Simulation summary

- orthorhombic perovskite NaCoF3(1 0 0) surface, 11.2 Å film: DFT (PBEsol) (remark: not the ground state; doubtful: the gap is so narrow that the bands may be crossed or inverted) calculated electronic band gap 0.08 eV
- Sr2ScNbO6 in C2/m, N substituting for O (5-fold site), 1 in 24: vdW-DF-C09 net spin magnetic moment per cell 1 μ_B, largest local magnetic moment (spin contribution) 0.623 μ_B
- Sr3Sc2O5Te in No. 123: DFT (PBEsol) elastic stiffness constant C13 46.34 GPa, elastic stiffness constant C33 110.4 GPa, elastic stiffness constant C44 40.96 GPa, ν_VRH 0.272
- barium uranium iron selenide (Ba3UFeSe6) in No. 167, In-on-Fe substitution (In_{Fe}), 1 in 4: DFT (PBEsol) (remark: not the ground state) unit cell dimension a 12.38 angstrom, c 13.76 angstrom, ⟨d⟩ from the doped site to its 6 NNs 2.733 angstrom, ΔV_atom/V_atom 1.858 %
- KNa2P, (110) film, about 8 Å thick (on the ordered crystal's own axes), with In for the outermost Na: PBEsol+D3(BJ) calculated electronic band gap 0.00 eV
- NaCaIrH6 in F-43m: hybrid DFT (HSE06) calculated max. energy gap near EF 4.818 eV, calculated gap between the highest occupied and lowest unoccupied levels 4.818 eV
- KAs4O6Br in No. 191, neutral As monovacancy (V_{As}), 36-atom cell: GAM (remark: doubtful: the run may have ended in a false, metastable or unconverged electronic or spin state) net spin magnetic moment per cell 2.971 μ_B
- Na2Li2TaNb3Te8 in Cm: PET-MAD-S 1.6 (machine-learned potential) heat of formation -0.76 eV/atom
- Rh2NiAl in P4/mmm, neutral Ni-on-Al antisite, 32-atom cell, from the pure elements: r2SCAN+rVV10 E_f 2.56 eV
- IrAl3 in P63/mmc, (0001) surface, 7.7 Å film: r2SCAN+rVV10 (remark: doubtful: it includes the strain energy of another functional's geometry) surface energy per unit area 1.74 J/m²
- potassium indium bromide (K4InBr5) in No. 87: DFT (PBEsol) elastic stiffness constant C13 5.45 GPa, elastic stiffness constant C33 38.91 GPa, elastic stiffness constant C44 4.33 GPa, ν_VRH 0.299, longitudinal wave velocity of the polycrystalline aggregate 2.899 km/s, transverse wave speed cT in a polycrystalline solid 1.553 km/s
- Pd7ZnSb2As2 in No. 12, Ga-on-Zn substitution (Ga_{Zn}), 1 in 4: HSE12s density of electronic states g(E) within roughly 0.4 eV on either side of the Fermi level 0.320 states/eV per atom
- HgZnSeTe(1 0 0) surface in No. 31, 8.5 Å film: DFT (r2SCAN) EA 4.03 eV
- Mo-Rh-Co compound Mo2RhCo in No. 47: GAM average volume per atom 13.9 A^3/atom
- NiAlO4 in Pmmm: DFT (r2SCAN) magnetic moment per atom 0.19 μB per atom
- beta-TiCu4(0 0 1) surface, 6.4 Å film: PBEsol+DMFT calculated electronic band gap 0.00 eV
- Ti-Al compound TiAl2 in No. 59, neutral interstitial H atom (H_{i}), 24-atom cell: TPSS density of electronic states g(E) within roughly 0.4 eV on either side of the Fermi level 0.677 states/eV per atom
- LiAgPbMnCl6 in No. 146: hybrid DFT (HSE06) average volume per atom 25.6 A^3/atom
- Pt-Cu compound PtCu in No. 141, (0 0 1) face, 9.5 Å film: DFT (PBEsol) density of electronic states g(E) within roughly 0.2 eV on either side of the Fermi level 1.210 states/eV per atom
- Zr-Rh-Zn compound ZrRh3Zn2 in No. 164, (10-10) face, 7.5 Å film: DFT (r2SCAN) WF 3.96 eV
- hexagonal GaTe in P63/mmc, Cu substituting for Te, 1 in 16: r2SCAN+D3(BJ) calculated gap between the highest occupied and lowest unoccupied levels 0.000 eV
- Ge5Si in No. 4: DFT (PBEsol) heat of formation 0.13 eV/atom
- RbBrCl2 in No. 166, neutral Cl monovacancy (V_{Cl}), 48-atom cell: DFT (PBEsol) net spin magnetic moment per cell 1 μ_B, largest local magnetic moment (spin contribution) 0.457 μ_B
- Zn8S4Se3Te in No. 25, neutral Zn monovacancy (V_{Zn}) (site 4 of 5), 32-atom cell, from the pure elements: r2SCAN+rVV10 (remark: doubtful: it includes the strain energy of another functional's geometry) E_f 3.88 eV